Crystal & Symmetry & Theory & Remark & Energy of mixing from Ca2TeF2 and Ca2SF2 in the I4/mmm structure [meV/atom] \\
\hline
Ca4 F4 S1 Te1 & Cmmm & optB88-vdW & doubtful: it includes the strain energy of another functional's geometry & 22.62 \\